Calculated properties

CsCrPuCl₆ (space group #5) was studied in HSE, where its calculated E_gap equals 3.00 eV.